Calculated properties

Calculations on SnTaSbO6 (space group C2, #5) with MACE-MPA-0 (machine-learned potential) yield a volume of 13.5 Å³/atom.